* reaction Al(CH3CH(CH2)CH3)3* → Al(CH3CH(CH2)CH3)2* + CH3CH(CH2)CH3* on Al/Sc-terminated Al3Sc(111) precovered with 2.0 (MeCp) per nm², slab cell with a surface area of 2.03 nm²: harmonic transition-state theory on rev-vdW-DF2 (remark: this method missed its lab check on clean surfaces' barriers; the surface itself rearranges; may be too fast, as any rise to the separated fragments isn't counted) log10 of the forward rate constant in s⁻¹ (200 °C) 7.6, log10 of the forward rate constant in s⁻¹ (300 °C) 8.4, log10 of the forward rate constant in s⁻¹ (400 °C) 8.9
* bare monoclinic HfO2(-111), one impact of a neutral 25 eV Ar atom, incident at 55° from the normal, on a line that passes 1.80 Å from Hf 1.2 Å below the top and 1.58 Å from O 0.4 Å below the top, slab at 0 K: r2SCAN+rVV10 on r2SCAN geometries (remark: not checked against measurements; one trajectory, not a mean) lasting energy change (of the relaxed slab and whatever left it, at rest, over the untouched slab and the free projectile) 1.42 eV
* hexagonal La2O3 (P-3m1), Bi on La's site, net spin 0 μB at charge +2 and 1 μB at charge +1: r2SCAN meta-GGA (remark: one charge is never the lowest (negative U); from an extrapolated curve; such values missed their lab check) relaxation energy (charge +2, from the geometry of charge +1) 1.42 eV
* indium phosphide (InP), indium-on-phosphorus antisite (In_P), total magnetic moment 2 μB for q = +2 and 3 μB for q = +1: HSE06 + one-dimensional multiphonon theory (remark: the spin is unsure; such values missed their lab check badly, and real capture can be far faster) direct multiphonon capture cross-section at 300 K (hole capture at charge +1) 4.6e-15 cm², direct multiphonon capture cross-section at 150 K (hole capture at charge +1) 3e-15 cm², direct multiphonon capture cross-section at 450 K (hole capture at charge +1) 5.1e-15 cm², direct multiphonon capture coefficient at 300 K (hole capture at charge +1) 6.5e-08 cm³/s, activation energy of the capture cross-section near 300 K (hole capture at charge +1) 0.01 eV
* substrate-free Hf₀.₅Zr₀.₅O₂ film 6 cation layers thick, cut parallel to the (111) plane of the monoclinic P21/c crystal, Hf and Zr in alternate planes, bare, doped with 1 Ge for Hf per 49 Å² cell, dopants in the second cation layer: r2SCAN+rVV10 (remark: not checked against measurements) mean effective coordination number of Ge 5.6, mean bond length of Ge 1.914 Å, mean Bader charge of Ge 2.51 e, mean change in the bond vectors far from the dopants 0.02 Å
* cadmium telluride (CdTe), substitutional tantalum on the cadmium site (Ta_Cd): HSE06 hybrid DFT (remark: a further charge may be stable) lowest stable charge 0.00 e
* bare GaAs(110), etch step *AsH + HF(g) → F (on 1 Ga) + *AsH-H (HF splitting its H-F bond; once the site has reacted with 1 HF), 1.35 nm² cell: rev-vdW-DF2//r2SCAN+rVV10 (remark: not checked against measurements) adsorption energy before reaction (negative if bound) -0.84 eV, reaction energy (from the separated reactants to the product) -0.02 eV
* missing Si atom close to the HfO₂/Si(001) heterointerface, 1.6 Å into the Si from interface 2, the lower (001) face of Si against HfO2, at a site bonded to 4 Si, Fermi level at the VBM of Si, against Si: HISS (remark: one site in one model; includes a wider rearrangement of the stack; a charge may be bound only by the small cell; not checked against measurements) formation energy (charge -1) 3.68 eV
* H-terminated Ge(001)-(2×1) except at the reaction site, reaction AsH3(g) → AsH2* + H* (dissociative adsorption; AsH2 goes to the Ge atom and H to the Sn atom) at the two atoms of one dimer (bare Ge and bare Sn), in-plane supercell area 2.56 nm²: transition-state theory on rev-vdW-DF2//r2SCAN+rVV10 (remark: r2SCAN+rVV10 missed its lab check on barriers; a lower path may exist) log10 of the rate of crossing the barrier in s⁻¹ (from the gas at 1 Torr, per free site, 300 °C) 0.3, log10 of the rate of crossing the barrier in s⁻¹ (from the gas at 1 Torr, per free site, 400 °C) 0.6, log10 of the rate of crossing the barrier in s⁻¹ (from the gas at 1 Torr, per free site, 500 °C) 0.8, log10 of the rate constant of crossing the barrier in s⁻¹ (from the adsorbed state, 300 °C) 5.7, log10 of the rate constant of crossing the barrier in s⁻¹ (from the adsorbed state, 400 °C) 6.7, log10 of the rate constant of crossing the barrier in s⁻¹ (from the adsorbed state, 500 °C) 7.4
* substitutional Re on the Sn site in freestanding 1T-SnS₂ monolayer: HSE06 hybrid DFT (remark: such sites, shapes and spins missed their lab check) net spin moment (charge 0) 3 μB, distance from the Re atom to its nearest neighbour, S (charge 0) 2.43 Å, Bader charge of the Re atom (charge 0) 1.49 e, net spin moment (charge -1) 2 μB, distance from the Re atom to its nearest neighbour, S (charge -1) 2.40 Å, Bader charge of the Re atom (charge -1) 1.34 e
* beta-Ga2O3 (C2/m), Li on Ga's site, charge +1, spin 3/2, on the Ga site with 4 O at a mean 1.84 Å, about Cs symmetry: HSE06 hybrid DFT (remark: the ground state is unsure) net spin on all the Ga atoms -0.06 electrons, net spin on all the Li atoms -0.01 electrons, net spin on all the O atoms 3.07 electrons
* MgO (Fm-3m), C on O's site, net spin 3 μB at charge +1 and 2 μB at charge 0: HISS (remark: such values missed their lab check) relaxation energy (charge +1, from the geometry of charge 0) 1.28 eV, Huang Rhys factor (charge +1, from the geometry of charge 0) 19, effective phonon energy (charge +1, along the +1/0 configuration coordinate) 59 meV, relaxation energy (charge 0, from the geometry of charge +1) 1.33 eV, Huang Rhys factor (charge 0, from the geometry of charge +1) 20, effective phonon energy (charge 0, along the +1/0 configuration coordinate) 61 meV
* amorphous TiSi2O6, one CO molecule, at one cell's bottleneck, in a ring of 3 Ti, 4 Si and 7 O atoms, centred 1.93 Å from the nearest atom of the undisturbed glass, closest contact C to O 2.40 Å: r2SCAN+rVV10 (remark: not checked against measurements; a learned potential made the glass) barrier to permeation (highest point of the easiest path through the glass, relative to the free gas) 0.75 eV, barrier to diffusion (highest point of the easiest path through the glass, relative to the lowest site) 1.16 eV, zero-point correction to the barrier to permeation 0.05 eV
* disilicon dinitride oxide (Si₂N₂O) (Cmc2₁), substitutional nickel on the silicon site (Ni_Si), total magnetic moment 4 μB for q = 0 and 3 μB for q = -1: r2SCAN meta-GGA (remark: the spin is unsure; such values missed their lab check) relaxation energy (charge 0, from the geometry of charge -1) 0.53 eV, Huang Rhys factor (charge 0, from the geometry of charge -1) 6.8, effective phonon energy (charge 0, along the 0/-1 configuration coordinate) 58 meV, relaxation energy (charge -1, from the geometry of charge 0) 0.59 eV, Huang Rhys factor (charge -1, from the geometry of charge 0) 7.3, effective phonon energy (charge -1, along the 0/-1 configuration coordinate) 63 meV
* H interstitial in amorphous In-Si-O (In:Si = 5:1), site mean: HISS + transition-state theory with r2SCAN prefactors (remark: a learned potential made the glass; not checked against measurements) log10 of the lowest-barrier hop's rate per second (charge +1, the proton moves to another O, at 100 °C) 3.8, log10 of the lowest-barrier hop's rate per second (charge +1, the proton moves to another O, at 250 °C) 6.5, log10 of the lowest-barrier hop's rate per second (charge +1, the proton moves to another O, at 400 °C) 8.0
* initial complex formed between MoO₂I₂ and H₂O₂ in the gas phase before protolytic cleavage to MoO₂(OOH)I and HI, multiplicity = 1: ωB97X-D3(BJ) Mo-I distance (bond that the reaction breaks) 2.61 Å, Mo-I Mayer bond order (bond that the reaction breaks) 1.06, H-O distance (bond that the reaction breaks) 0.97 Å, H-O Mayer bond order (bond that the reaction breaks) 0.95, Mo-O distance (bond that the reaction forms) 2.56 Å, Mo-O Mayer bond order (bond that the reaction forms) 0.24
* niobium carbide (NbC) (Fm-3m), magnesium diffusing interstitially: r2SCAN meta-GGA (remark: not checked against measurements) migration barrier (in all three dimensions) 1.60 eV, solution energy at the highest saddle (against bulk Mg) 9.99 eV
* Si-doped GaP (F-43m, 3.9×10²⁰ cm⁻³, 1.56% of P sites substituted), periodic neutral impurities, r2SCAN lattice of the undoped host, spin-orbit coupling neglected: r2SCAN meta-GGA (remark: not checked against measurements) band velocity relative to the undoped band's (corrected for the array's band folding, at the Fermi surface) 0.92, spectral weight kept by the unfolded band (at the Fermi surface) 78 %, share of the band on Si (at the Fermi surface) 5.6 %, share of the band on the replaced atom before doping (at the Fermi surface) 1.1 %
* (111) surface of TiN with a full NH overlayer where the next nitrogen layer would lie, Xe atom (no bond to the surface) of reacted XeF2 (split into Xe (with no bond to the surface) and 2 × F (on Ti)), coverage 1.08 × 10¹⁴ cm⁻²: r2SCAN+rVV10 (remark: an idealized termination; other products may be lower) height above the adsorbate-free surface's top heavy atom 3.7 Å
* iridium monosilicide (IrSi) (Pnma), MnP prototype, b < a < c setting, pure shear stress on (001) along [010], other strains free to relax: r2SCAN meta-GGA strain energy (at 1.4% shear strain) 1.2 meV/atom, strain energy (at 3.5% shear strain) 7.1 meV/atom, strain energy (at 7% shear strain) 28.4 meV/atom, strain energy (at 10.5% shear strain) 63.5 meV/atom, strain energy (at 12.2% shear strain) 86.4 meV/atom, strain energy (at 13% shear strain) 96.8 meV/atom
* CH3 adsorbed on Mo(110) precovered with 1.1 PhMe per nm², slab cell with a surface area of 1.75 nm²: optB88-vdW//rev-vdW-DF2 (remark: the same calculation in rev-vdW-DF2 missed its lab check on clean surfaces) adsorption energy (negative if bound) -2.55 eV
* gaseous CrO2Br2, name: dibromodioxochromium: G0W0@ωB97X-D3(BJ)//ωB97X-D3(BJ) (remark: not checked against measurements) binding energy of occupied level 13 (counted from the highest, with levels of like energy grouped) 29.7 eV
* Re (P63/mmc), Hf on Re's site: r2SCAN meta-GGA (remark: not checked against measurements) solution energy (against bulk Hf) 0.84 eV
* amorphous In-Ga-Zn-O (In:Ga:Zn = 2:3:1), O atom (bonded to 2 In and 1 Ga; 3.02 Å from the defect) at interstitial H (charge -1; as H on metal; nearest metals Ga at 1.9 Å, In at 1.9 Å, Ga at 3.0 Å, Ga at 3.2 Å and Ga at 3.3 Å): r2SCAN meta-GGA (remark: such values missed their lab check; a learned potential made the glass; usually not the lowest form at this charge) quadrupole coupling C_Q of ¹⁷O 5.39 MHz, field-gradient asymmetry η 0.54
* amorphous In-Ga-Zn-O (In:Ga:Zn = 1:3:2), Zn atom (bonded to 4 O; 3.73 Å from the defect) at an O vacancy holding one H (charge -1; as H on metal; the missing O was bonded to 2 Ga and 1 Zn; nearest metals Ga at 1.5 Å, Ga at 1.7 Å, Zn at 2.3 Å, Ga at 3.2 Å and Ga at 3.3 Å): r2SCAN meta-GGA (remark: such values missed their lab check; a learned potential made the glass; metals trap two of the electrons, and in HSE06 such forms are almost never as stable as charge +1) quadrupole coupling C_Q of ⁶⁷Zn -19.8 MHz, field-gradient asymmetry η 0.59
* gas-phase dissociation La(SiMe3)Cl2⁻ (rearranged) → LaCl2 + SiMe3⁻: ωB97M-V//ωB97X-D3(BJ) (remark: not checked against measurements) dissociation energy at 0 K 2.68 eV
* silicon (Si), carbon–nitrogen defect pair (C_Si–N_Si), total magnetic moment 1 μB for q = 0 and 0 μB for q = -1: DD-r2SCAN + one-dimensional multiphonon theory with HSE06 coupling (remark: other routes probably dominate; such values missed their lab check badly, and real capture can be far faster) direct multiphonon capture cross-section at 300 K (electron capture at charge 0) 3.5e-19 cm²
* transition state of the gas-phase reaction Ru(C2H5)Cp(CO)2 + Si(NH2)(OSiH3)3 → Ru(NH2)Cp(CO)2 + Si(OSiH3)3(CH2CH3), singlet path; second reactant: a molecular model of an amino group on oxide; surface modeled: silicon oxynitride: ωB97X-D3(BJ) magnitude of the imaginary frequency 170 cm-1, total Hirshfeld charge on the first reactant's atoms 0.52 e
* quartz-type germanium dioxide, substitutional sulfur on the oxygen site (S_O), charge +1, spin 1/2, about C1 symmetry, nucleus: O with 2 Ge at 1.73 to 1.75 Å, 3.02 Å from the atom with the most spin: HSE06 hybrid DFT (remark: a lower, rearranged state exists) principal ¹⁷O hyperfine value (smallest in size) 0.31 MHz, principal ¹⁷O hyperfine value (middle in size) 0.72 MHz, principal ¹⁷O hyperfine value (largest in size) -15.5 MHz, core-polarization part of the isotropic ¹⁷O hyperfine coupling 4.15 MHz
* Hf₂Si₂O₅N₂ in non-crystalline form, reaction Si-O + HCl → Si-Cl + H-O of one molecule with one Si-O bond, at one 1.6 Å bond picked for a low transition state and for a low product, with the attacked Si bonded to 3 O and 1 N, and the leaving O to 1 Si and 1 Hf at an angle of 137° to the bond: r2SCAN on r2SCAN+rVV10 geometries (remark: not checked against measurements; a learned potential made the glass; the search is unsure in glasses with a metal) energy of the molecule beside the bond before it reacts (relative to the free gas and the empty glass) 0.50 eV
* W at the coincidence-site-lattice (CSL) interface of Cu(111) and trigonal Ta₂N(0001) with Ta termination, area per solute 0.72 nm², supercell with 13:9 surface cells, rotation angle 13.9°, in-plane strains in Ta₂N of -1.2% and -1.2%: DFT (PBEsol) (remark: the same calculation in r2SCAN missed its lab check; an idealized interface, with no sites tried inside the Ta2N; the conductor would break within itself first) Rice-Wang change in the work of separation per solute atom (negative if embrittling) (solute on the Ta2N fracture surface) 0.82 eV
* bare cubic TaN(100), distorted, surface Ta atom (bonded to 5 N, and to 2 C of the adsorbate; 0.6 Å below the adsorbate-free surface's top heavy atom) beside intact adsorbed MgCp2, coverage 0.65 per nm²: RPBE ΔSCF on r2SCAN+rVV10 geometries (remark: its lab check passed, but had no case like this; the thin slab distorts; the surface is metastable, as it has a lower form; partly dissociated, with a bond stretched by over 18%; the slab is probably too thin, so it may be 0.4 eV off; its calibration, in a metal, may not carry over) core-level Ta 4f7/2 binding energy (from the Fermi level, calibrated to one measured line) 23.79 eV